First-principles data

Calculations on stannite Cu2HgSnSe4 (space group I-42m) (+3% shear strain between [001] and [110]) with DFT (r2SCAN) yield a mean nearest-neighbor separation of 2.469 Å, a minimum first-shell coordination distance d_min of Se of 2.414 Å and a distance from Se to its farthest first-shell neighbor of 2.692 Å. Calculations on tetragonal PdNiSi (space group P4/nmm, #129) (in the PdNiGe lattice) with DFT (r2SCAN) yield a mean nearest-neighbor separation of 2.374 Å and a mean distance d_avg of the 9 nearest atoms from the Si site of 2.499 Å. With DFT (r2SCAN), we obtain for La2TiNbGe2 (space group P-4m2) (+2% biaxial strain in the (001) plane, other dimensions held) a mean nearest-neighbor separation of 2.890 Å, a minimum first-shell coordination distance d_min of Nb of 2.769 Å and a distance from Nb to its farthest first-shell neighbor of 2.961 Å. Calculations on cubic ordered In0.75Al0.25As (space group P-43m, #215) (in the In3AlSb4 lattice) with DFT (r2SCAN) yield a mean nearest-neighbor separation of 2.740 Å and a mean distance d_avg of the 4 nearest atoms from the As site of 2.797 Å. Calculations on orthorhombic ordered Sn0.25Si0.75 (space group Pmmn, #59) (ε_biax = -2.25% in the (010) plane, all other strains zero) with hybrid DFT (HSE06) yield a mean nearest-neighbor separation of 2.371 Å, a minimum first-shell coordination distance d_min of Sn of 2.517 Å and a distance from Sn to its farthest first-shell neighbor of 2.569 Å. Calculations on Heusler ZrRu2Sn (ε_biax = +1% in the (001) plane, all other strains zero) with DFT (r2SCAN) yield a mean nearest-neighbor separation of 2.805 Å, a minimum first-shell coordination distance d_min of Zr of 2.805 Å and a distance from Zr to its farthest first-shell neighbor of 2.805 Å. Calculations on trigonal TeS2 (space group P-3m1, #164) (ε_biax = +3% in the (0001) plane, all other strains zero) with r2SCAN+D3(BJ) yield a mean nearest-neighbor separation of 2.707 Å, a minimum first-shell coordination distance d_min of Te of 2.707 Å and a distance from Te to its farthest first-shell neighbor of 2.707 Å. Calculations on rhombohedral Mg3AlGaSe6 (space group R3m, #160) (+3% [1-100] uniaxial strain, lateral dimensions fixed) with r2SCAN+D3(BJ) yield a mean nearest-neighbor separation of 2.522 Å, a minimum first-shell coordination distance d_min of Al of 2.623 Å and a distance from Al to its farthest first-shell neighbor of 2.759 Å. With DFT (r2SCAN), we obtain for V3Au5 (space group Amm2) (on the lattice of V3Ir5) (remark: doubtful) a mean nearest-neighbor separation of 2.648 Å and a mean distance d_avg of the 12 nearest atoms from the Au site of 2.690 Å. Calculations on monoclinic ordered Zr0.5Ti0.5Br4 (space group P2, #3) (in the HfZrBr8 lattice) with HSE06+D3 yield a mean nearest-neighbor separation of 2.479 Å and a mean distance d_avg of the 6 nearest atoms from the Ti site of 2.531 Å. Calculations on MoB3 (space group R-3m) (+2.4% biaxial strain in the (0001) plane, other dimensions held) with DFT (r2SCAN) yield a mean nearest-neighbor separation of 1.913 Å, a minimum first-shell coordination distance d_min of B of 1.766 Å and a distance from B to its farthest first-shell neighbor of 1.782 Å. With DFT (r2SCAN), we obtain for tetragonal HfMn3P2 (space group I4mm, #107) (in the HfTi3P2 lattice) a mean nearest-neighbor separation of 2.569 Å and a d_avg (Mn site to first-shell neighbours) of 2.581 Å. Calculations on tetragonal CaTa2O6 (space group P4/mmm, #123) (in the SrTa2O6 lattice) with DFT (r2SCAN) yield a mean nearest-neighbor separation of 2.049 Å and a mean distance d_avg of the 12 nearest atoms from the Ca site of 2.709 Å. Calculations on cubic LiAg3 (space group Pm-3m, #221) (in the PtAg3 lattice) with DFT (r2SCAN) yield a mean nearest-neighbor separation of 2.865 Å and a mean distance d_avg of the 12 nearest atoms from the Li site of 2.865 Å. Calculations on rhombohedral ordered Cd0.5Hg0.5S (space group R3m, #160) (in the CdHgSe2 lattice) with DFT (r2SCAN) yield a mean nearest-neighbor separation of 2.662 Å and a mean distance d_avg of the 4 nearest atoms from the S site of 2.667 Å. With hybrid DFT (HSE06), we obtain for trigonal MgHg2Zn3Te6 (space group P3m1, #156) (-3.6% [0001] uniaxial strain, lateral dimensions fixed) a mean nearest-neighbor separation of 2.678 Å, a minimum first-shell coordination distance d_min of Hg of 2.769 Å and a distance from Hg to its farthest first-shell neighbor of 2.777 Å. Calculations on AuIrS2 (space group R-3m) (+2% uniaxial strain along [0001], other dimensions held) with hybrid DFT (HSE06) yield a mean nearest-neighbor separation of 2.353 Å, a minimum first-shell coordination distance d_min of Au of 2.344 Å and a distance from Au to its farthest first-shell neighbor of 2.344 Å. Calculations on hexagonal Rb2AgAuSe2 (space group P-6m2, #187) (in the Rb2AgAuTe2 lattice) with DFT (r2SCAN) yield a mean nearest-neighbor separation of 3.099 Å and a mean distance d_avg of the 3 nearest atoms from the Se site of 2.754 Å. With DFT (r2SCAN), we obtain for Zr2Mo (space group C2/m) (on the lattice of Ti2Mo) a mean nearest-neighbor separation of 2.595 Å and a mean distance d_avg of the 14 nearest atoms from the Zr site of 2.968 Å. With DFT (r2SCAN), we obtain for rhombohedral RbPtF6 (space group R-3, #148) (in the KPtF6 lattice) a mean nearest-neighbor separation of 2.016 Å and a mean distance d_avg of the 12 nearest atoms from the Rb site of 2.903 Å. Calculations on monoclinic AgAl2O3Br (space group Cm, #8) (in the AgAl2O3I lattice) with DFT (r2SCAN) yield a mean nearest-neighbor separation of 1.947 Å and a mean distance d_avg of the 2 nearest atoms from the Br site of 2.590 Å. Calculations on tetragonal B3N2P (space group I-4m2, #119) (+4.5% [100] uniaxial strain, lateral dimensions fixed) with DFT (PBEsol) yield a mean nearest-neighbor separation of 1.680 Å, a minimum first-shell coordination distance d_min of P of 1.870 Å and a distance from P to its farthest first-shell neighbor of 1.901 Å. Calculations on rhombohedral GeSb2Te4 (space group R3m, #160) (+3% [11-20] uniaxial strain, lateral dimensions fixed) with rVV10 yield a mean nearest-neighbor separation of 3.026 Å, a minimum first-shell coordination distance d_min of Te of 2.875 Å and a distance from Te to its farthest first-shell neighbor of 3.412 Å. With r2SCAN+D3(BJ), we obtain for trigonal ZrPtSSe3 (space group P3m1, #156) (ε_biax = +2.25% in the (0001) plane, all other strains zero) a mean nearest-neighbor separation of 2.576 Å, a minimum first-shell coordination distance d_min of Zr of 2.578 Å and a distance from Zr to its farthest first-shell neighbor of 2.709 Å.